compound; space group; theory; cell length a [Å]
cubic CuTa₃; #223; DFT-r2SCAN; 5.098